Computed values

compound & symmetry & method & result \\
\hline
Cs1 F3 Fe1 & Cmmm & r2SCAN+U & average Bader charge of Cs 0.91 e; average Bader charge of Fe 1.60 e; average Bader charge of F -0.84 e \\
NiRhB & C2/m & r2SCAN meta-GGA & average Bader charge of Ni 0.10 e; average Bader charge of Rh -0.10 e; average Bader charge of B 0.01 e \\
Mn3 Ni2 O8 & Pmn2$_1$ & r2SCAN+U & average Bader charge of Ni 1.39 e; average Bader charge of Mn 2.00 e; average Bader charge of O -1.10 e \\
Cr5C2 & C2/c & r2SCAN meta-GGA & average Bader charge of Cr 0.66 e; average Bader charge of C -1.65 e \\